DFT results

beta-Ga2O3 (C2/m), Te on O's site, on the O site with 3 Ga neighbours at a mean 1.91 Å, net spin 0 μB at charge +4 and 1 μB at charge +3 / DD-r2SCAN (remark: the same atoms are lower as another defect; a lower electronic state was found; one charge is never the lowest (negative U); one vibration describes it poorly; an unsure charge correction; from an extrapolated curve; such barriers missed their lab check, and real ones can be far lower) / classical barrier for electron capture at charge state +4 (configuration-coordinate diagram) 0.15 eV / Marcus barrier for electron capture in charge state +4 0.07 eV
bare (110) face of RuAl, surface Ru atom (bonded to H, 6 Al and 4 Ru, and to C of the adsorbate; 0.2 Å above the adsorbate-free surface's top heavy atom; one of 2 alike) beside reacted CoCp2 (split into C10H8Co (on Ru) and 2 × H (on Ru)), adsorbed at an areal density of 1.00/nm² / r2SCAN on r2SCAN+rVV10 geometries (remark: other products may be lower) / Ru Bader charge (ground state) -1.26 e / Bader charge on Ru in the core-hole state, including the charge of the hole -1.21 e
bixbyite In$_{2}$O$_{3}$ (#206), $\mathrm{Ru_{In}}$ defect, defect charge +2, S = 3/2, In position (6 × O, d$_{avg}$ = 2.18 Å), ~S$_{6}$ point symmetry / PBEsol on HSE06 geometries / total spin population on the In atoms 0.10 electrons / total spin population on the O atoms 1.02 electrons / total spin population on the Ru atoms 1.88 electrons
amorphous In-Ga-Zn oxide (In:Ga:Zn = 2:1:2), O atom (bonded to 1 In, 1 Ga and 2 Zn at 1.84 to 2.33 Å), defect-free, quenched sample 4 / r2SCAN with semicore states (remark: such values missed their lab check; a learned potential made the glass) / ¹⁷O NMR quadrupolar coupling parameter C_Q -3.90 MHz
CHNH$_{2}$(a) → CNH$_{2}$(a) + H(a) on the Si-terminated (111) face of NiSi$_{2}$ / rev-vdW-DF2 (remark: not checked against measurements) / ΔE of reaction with adsorbates at infinite separation 0.73 eV
Nb$_{3}$Cl$_{8}$ (#164) / RPBE//rev-vdW-DF2 (remark: not checked against measurements; open d shells are described poorly without a U) / harmonic ΔG of formation from Nb(s) + Cl$_{2}$(g) at 200 °C and 1 bar Cl$_{2}$ -0.882 eV per atom / harmonic ΔG of formation from Nb(s) + Cl$_{2}$(g) at 300 °C and 1 bar Cl$_{2}$ -0.819 eV per atom / harmonic ΔG of formation from Nb(s) + Cl$_{2}$(g) at 400 °C and 1 bar Cl$_{2}$ -0.757 eV per atom
reaction Hacac* → acac* + H* on Ni/Si-terminated NiSi(111), Hacac: acetylacetone (enol), acac: acetylacetonate / RPBE//rev-vdW-DF2 / forward activation barrier from the adsorbed reactant 0.15 eV / TS energy vs. gas-phase reactant 0.13 eV
amorphous HfO2 on amorphous InGaZnO4, Ga atom (bonded to 4 O at 1.82 to 1.88 Å; 2.7 Å from the defect's centre; 5.8 Å into the amorphous InGaZnO4 from the interface) at an O vacancy (charge +2; 6.5 Å into the amorphous InGaZnO4 from the interface) in a stack / DFT-HSE06 (remark: one small model of the interface) / ground-state intrinsic atomic orbital (IAO) charge on the gallium atom 1.13 e